Compound & Case & Functional & Remark & Result \\
\hline
Nb substituting for Rh at the Σ3 (112)[1-10] symmetric tilt grain boundary in CsCl-type RhAl & one solute atom per 0.87 nm² & DFT-PBEsol & not checked against measurements & change in Griffith work of interfacial separation per solute atom (Rice-Wang, negative if embrittling), solute kept at the site where cleavage finds it 0.57 eV \\
Pd impurity at the fcc-Cu Σ13(510)[001] STGB & one solute atom per 0.98 nm² & RPBE & only its sign in r2SCAN was checked against measurements & change in Griffith work of interfacial separation per solute atom (Rice-Wang, negative if embrittling), solute kept at the site where cleavage finds it 0.32 eV \\
Ge atom at the [12̄10]-axis symmetric tilt grain boundary on the (101̄2) plane of hcp Ru & one solute atom per 0.69 nm² & DFT-r2SCAN & only its sign was checked against measurements & change in Griffith work of interfacial separation per solute atom (Rice-Wang, negative if embrittling), solute kept at the site where cleavage finds it -0.56 eV; ΔW_sep (solute at its as-cleaved surface site) -0.13 J/m2 \\
substitutional W_Ni at the coincidence boundary between NiAl (110) and N-terminated wz-AlN (0001̄) & one solute atom per 0.93 nm², matched at 8:11 surface cells, rotated by 12.4°, AlN strained by 3.7% and -2.7% & DFT-PBEsol & the same calculation in r2SCAN missed its lab check; an idealized interface, with no sites tried inside the AlN; the conductor would break within itself first & Rice-Wang change in work of separation per solute atom, solute on the NiAl fracture surface (negative if embrittling) -0.46 eV \\